A missing oxygen atom in baddeleyite-type hafnia (charge -2, spin 1, on the O site with 4 Hf at a mean 2.20 Å, about C1 symmetry, nucleus: Hf with 6 O at 2.09 to 2.25 Å, 3.25 Å from the atom with the most spin) was studied in r2SCAN on HSE06 geometries (remark: the ground state is unsure), where its Voronoi spin population of the atom equals 0.287 electrons.
Within r2SCAN on HSE06 geometries, a rhenium interstitial defect in silicon (charge 0, spin 1/2, about D2 symmetry, nucleus: Si with 4 Si at 2.35 to 2.39 Å and 1 Re at 2.72 Å, 2.72 Å from the atom with the most spin, mean of 2 alike, the higher in isotropic coupling's size of 2 such) (remark: sensitive to the k-mesh) is found to have a Voronoi spin population of the atom of 0.005 electrons.
Within PBEsol on HSE06 geometries, the complex formed by boron at the carbon position and boron at the carbon position in 4H-silicon carbide [P6<sub>3</sub>mc] (4H polytype, charge -1, spin 1/2, on the quasi-cubic site of C and the quasi-cubic site of C, about Cs symmetry, nucleus: Si with 4 C at 1.88 to 1.89 Å, 4.78 Å from the atom with the most spin, mean of 2 alike) is found to have a Voronoi spin population of the atom of 0.009 electrons.
Within DD-PBE0 on HSE06 geometries, an oxygen interstitial defect in beta-silicon nitride [P6<sub>3</sub>/m] (charge +1, spin 1/2, about C1 symmetry, nucleus: Si with 4 N at 1.69 to 1.80 Å, 1.8 Å from the atom with the most spin, the lower in isotropic coupling's size of 2 such) is found to have a Voronoi spin population of the atom of 0.005 electrons.
Within hybrid DFT (HSE06), the complex formed by a fluorine interstitial defect and a hydrogen interstitial defect in α-quartz silica (charge +1, spin 1/2, about C1 symmetry, nucleus: F with 1 Si at 1.63 Å, part of the defect, 2.08 Å from the atom with the most spin) (remark: HSE06, which gave the structure, may spread the hole too far) is found to have a Voronoi spin population of the atom of 0.136 electrons, an integrated s spin density inside the atomic PAW sphere of 0.003 electrons and a spin-up minus spin-down p occupation in the atom's PAW sphere of 0.131 electrons.